[transition-state theory on HSE06-D3(BJ)//r²SCAN+rVV10] α-cristobalite SiO2(101) with 4.9 single silanols per nm², etch step (*O)3SiF + CHF3(g) → (*O)2SiF2 + *OCHF2 (CHF3 breaking the Si-O back bond), 1.63 nm² cell (remark: r2SCAN+rVV10 missed its lab check on barriers): log₁₀ of the barrier-crossing rate (s⁻¹ per free site) from the gas phase at 25 °C and 1 Torr = -45.9, log₁₀ of the barrier-crossing rate (s⁻¹ per free site) from the gas phase at 250 °C and 1 Torr = -25.5, log₁₀ of the barrier-crossing rate (s⁻¹ per free site) from the gas phase at 600 °C and 1 Torr = -14.4, log10 k (k in s⁻¹, reaction from the adsorbed state, 25 °C) = -39.7, log10 k (k in s⁻¹, reaction from the adsorbed state, 250 °C) = -17.5, log10 k (k in s⁻¹, reaction from the adsorbed state, 600 °C) = -5.7
[GGA-PBEsol] lone Ti adatom on TiN(111) with F filling all the sites that the next N layer would occupy, including reactions with the surface (remark: the same calculation in r2SCAN+rVV10 missed its lab check; it reacts with the surface, and a lower structure may well be missing; an idealized termination): energy released on adsorbing a free atom from vacuum (positive if exothermic) = 3.38 eV
[r²SCAN ΔSCF on r²SCAN+rVV10 geometries] hydroxylated m-HfO₂(-111) slab with 2.3 singly coordinated and 2.3 bridge-bonded OH groups per nm² of surface, N atom (in C10H24MoN3; bonded to C and Mo) of the adsorbed product of the step O-H* + Mo(NtBu)2(NMe2)2 → O-Mo(NtBu)2(NMe2)* + HNMe2, adsorption density 0.76 nm⁻² (remark: its lab check passed, but had no case like this; the product may have lower forms): BE(N 1s) relative to E_vac of the surface prior to adsorption (single-line experimental calibration) = 402.62 eV
[HSE06 on r²SCAN geometries] InGaZnO₄ in the amorphous state, Ga atom (bonded to 5 O; to 4 O without the defect; 2.53 Å from the defect) (the higher in coupling of 2 such) at interstitial H (charge -1; as a hydroxyl; nearest metals Ga at 2.5 Å, Ga at 2.5 Å, Ga at 2.8 Å, Ga at 2.9 Å and In at 3.0 Å) (remark: such values missed their lab check; a learned potential made the glass; metals trap two of the electrons, and in HSE06 such forms are almost never as stable as charge +1; includes a lasting rearrangement of the glass): nuclear quadrupole coupling constant C_Q of ⁷¹Ga = 16.2 MHz
[DD-r²SCAN] diamond cubic Si [Fd-3m], interstitial Cd, net spin 1 μB at charge +1 and 0 μB at charge 0, in a metastable form at charge +1 (remark: one charge is never the lowest (negative U); one vibration describes it poorly; such values missed their lab check): Huang–Rhys factor for lattice relaxation after the charge-state change 0 → +1, evaluated in charge state +1 = 19, effective vibrational quantum ħΩ at charge +1 along the generalized coordinate Q between charge states +1 and 0 = 9 meV, Huang–Rhys factor for lattice relaxation after the charge-state change +1 → 0, evaluated in charge state 0 = 50, effective vibrational quantum ħΩ at charge 0 along the generalized coordinate Q between charge states +1 and 0 = 12 meV, emission FWHM at 0 K for electron capture in charge state +1 = 0.07 eV
[PBE0-D3(BJ)//ωB97X-D3(BJ)] gas-phase dissociative ionization e⁻ + RhCp(NMe3) → RhCp + NMe3⁺ + 2 e⁻ (remark: not checked against measurements): thermodynamic threshold energy at 0 K = 8.69 eV
[harmonic transition-state theory on optB88-vdW//rev-vdW-DF2] bond scission of adsorbed CH₃C(CH₂)C(CH₂)(CH₃)O that gives CH₃C(CH)C(CH₂)(CH₃)O* and H* on ruthenium (0001) (remark: the same calculation in rev-vdW-DF2 missed its lab check on barriers): log10 of the rate constant of the forward reaction in s⁻¹ at 200 °C = 9.3, log10 of the rate constant of the forward reaction in s⁻¹ at 300 °C = 10.0, log10 of the rate constant of the forward reaction in s⁻¹ at 400 °C = 10.4, log₁₀(k_−1/s⁻¹), reverse step, per site with θ = 1 for each reacting adsorbate, T = 300 °C = 7.5
[transition-state theory on rev-vdW-DF2//r²SCAN+rVV10] hydroxylated α-Al2O3(0001), with 15.3 bridging OH per nm², reaction O-H* + Hf(NEt2)4 → O-Hf(NEt2)3* + HNEt2 (first ligand exchange), 1.37 nm² cell (remark: r2SCAN+rVV10 missed its lab check on barriers; a higher saddle may lie on the way): log10 of the surface reaction rate constant in s⁻¹, starting from the adsorbed state, at 100 °C = 3.9, log10 of the surface reaction rate constant in s⁻¹, starting from the adsorbed state, at 200 °C = 5.8, log10 of the surface reaction rate constant in s⁻¹, starting from the adsorbed state, at 300 °C = 7.0, log10 of the surface reaction rate constant in s⁻¹, starting from the adsorbed state, at 400 °C = 7.8
[B2GP-PLYP-D3(BJ)//ωB97X-D3(BJ)] gas-phase dissociative ionization e⁻ + SiH(NsBu2) → Si(NsBu2)⁺ + H + 2 e⁻ (remark: not checked against measurements): thermodynamic threshold energy at 0 K = 8.90 eV
[rev-vdW-DF2] SiHCl adsorbed on Si-terminated NiSi2(111) (remark: this method missed its lab check): ΔE_form with SiH₄, HCl and H₂ gases as the energy reference = -1.17 eV
[RPBE//rev-vdW-DF2] W((CH3)3CN)2 adsorbed on W(110) (remark: the same calculation in rev-vdW-DF2 missed its lab check): ΔE_form (ref. W(s), CH₄(g), NH₃(g), H₂(g)) = 6.50 eV
[transition-state theory on ωB97M-V//r²SCAN+rVV10] amorphous Si₂N₂O substrate exposing 1.7 NH₂, 3.4 OH and 3.4 NH sites per square nanometer, reaction GeH4 → GeH3* + H* (with the H going to the surface's N or O, opening one of the surface's Si-N bonds), 1.18 nm² periodic slab, gas held at 10 Pa (remark: r2SCAN+rVV10 missed its lab check on sticking probabilities; an unconfirmed saddle; its edge-sharing tetrahedra may be unusually reactive; one patch of a glass that a learned potential made; the slab has a lower form; with estimated vibrations): log10(k/s⁻¹) from the adsorbed state at 250 °C = -6.3
[B2GP-PLYP-D3(BJ)//ωB97X-D3(BJ)] gas-phase ion-pair formation e⁻ + CF3CH=CHF → CF3⁻ + CHF=CH⁺ (rearranged) + e⁻, parent molecule: (E)-1,3,3,3-tetrafluoropropene (remark: not checked against measurements): thermodynamic threshold energy at 0 K = 11.69 eV
[r²SCAN + T-matrix and Boltzmann transport] 4H-SiC, La replacing Si, 4H, Si(k) site, q = -1, defect concentration 1×10²⁰ cm⁻³, T = 300 K, RTA, free-carrier scattering neglected (remark: this method missed its lab check on dopants that give free carriers; the defect's scattering is probably a little low): frequency at which the cumulative κL reaches 50% of its total = 5.5 THz, phonon mean free path Λ corresponding to a normalized cumulative thermal conductivity of 50% = 98 nm
[r²SCAN with a full core hole] amorphous In-Ga-Zn-O (In:Ga:Zn = 2:1:2), O atom (neighbours Zn at 2.00 Å (which has 4 O), In at 2.05 Å (6 O), In at 2.09 Å (5 O)), undefected host, quenched structure no. 3, broadening width 1 eV, energies corrected to reproduce the experimental peak in ZnO (remark: such values missed their lab check; a learned potential made the glass): X-ray absorption onset E_onset at the O K edge (0.25 Mb criterion) = 530.87 eV, center of mass of the O K-edge XAS spectrum between 528 and 548 eV = 538.44 eV, location of the 1st of 3 maxima in the O K-edge absorption cross-section = 532.1 eV, O K-edge absorption peak energy (2nd of 3 peaks) = 533.5 eV, O K-edge XAS peak energy E_peak (3rd of 3) = 536.8 eV
[rev-vdW-DF2] Mo(PF₃)₆ adsorbed on Mo(110) with an N precoverage of 4.6 nm⁻², cell cross-section 1.75 nm^2 (remark: this method missed its lab check on clean surfaces; the search may have missed a lower arrangement of the layer): adsorbate binding energy (negative = attractive) = -0.55 eV, adsorption energy penalty vs. the clean surface (positive = weaker binding) = -0.11 eV
[r²SCAN+rVV10] GaN(0001)-2×2, N adatom structure, H-covered, reaction Al(CH3)3(g) + H* → Al(CH3)2* + CH4(g) (exchange with a surface group; the molecule's C atom bonds to the surface group's H atom, and the rest of the molecule stays on the surface) at a surface N adatom, periodic surface cell, 1.05 nm² (remark: not checked against measurements; a lower path may exist): activation energy with respect to the adsorbed reactant = 0.94 eV, transition state energy with respect to the isolated reactants = -0.10 eV, energy barrier of the reverse surface reaction, from adsorbed products = 1.45 eV, overall energy barrier including desorption (largest rise from any state to a later one) = 0.94 eV
[harmonic transition-state theory on r²SCAN+rVV10//rev-vdW-DF2] the reaction Mo((CH3)3CN)2(N(CH3)2)2* → Mo((CH3)3CN)2(CH3NCH2)(N(CH3)2)* + H* on Si-terminated tetragonal MoSi2(112) (remark: the same calculation in rev-vdW-DF2 missed its lab check on barriers; the surface itself rearranges; the barrier may be far too high, as the path may not begin at the reactant's lowest pose): log10 of the rate constant of the forward reaction in s⁻¹ at 200 °C = -3.3, log10 of the rate constant of the forward reaction in s⁻¹ at 300 °C = -0.8, log10 of the rate constant of the forward reaction in s⁻¹ at 400 °C = 1.0, log₁₀(k_−1/s⁻¹), reverse step, per site with θ = 1 for each reacting adsorbate, T = 300 °C = -1.9, log₁₀ of the surface reaction probability per collision from the gas phase at 300 °C = 0.0
[r²SCAN] NiAl [Pm-3m], (123)[11-1] shear loading, all other σij = 0: length of the most stretched Ni–Ni bond at 0% shear strain = 2.860 angstrom, length of the most stretched Ni–Ni bond at 1.4% shear strain = 2.877 angstrom, length of the most stretched Ni–Ni bond at 3.5% shear strain = 2.905 angstrom, length of the most stretched Ni–Ni bond at 7% shear strain = 2.963 angstrom, length of the most stretched Ni–Ni bond at 10.5% shear strain = 3.030 angstrom, length of the most stretched Ni–Ni bond at 14% shear strain = 3.110 angstrom
[r²SCAN] amorphous indium gallium oxide with an atomic In:Ga ratio of 1:5, O atom (bonded to 2 In and 2 Ga; 2.94 Å from the defect) at an O vacancy holding one H (charge -1; as H on metal; the missing O was bonded to 3 Ga; nearest metals Ga at 1.9 Å, Ga at 2.0 Å, Ga at 2.6 Å, Ga at 3.2 Å and Ga at 3.4 Å) (remark: such values missed their lab check; a learned potential made the glass; metals trap two of the electrons, and in HSE06 such forms are almost never as stable as charge +1; the sign means little, as η is near 1): ¹⁷O QCC (C_Q) = -2.01 MHz, EFG asymmetry parameter η = 0.94
[r²SCAN] ZnO [P6₃mc], wurtzite phase, under uniaxial tensile stress in the [10-10] direction: stiffness of the softest long-wavelength acoustic mode at a tensile strain of 13.8% = 14.4 GPa
[r²SCAN+rVV10] unsupported (210) nanosheet of 16 cation layers taken from cubic rock-salt MgO (Fm-3m), (2×1) cell, 4 H₂O(ads)/39 Å² on each side (remark: this method missed its lab check): surface energy per unit area (mean of both faces, relative to the crystal and free H2O at 0 K) = -0.62 J m-2, average adsorption energy E_ads per H₂O molecule, referenced to the clean slab (negative if favourable) = -1.637 eV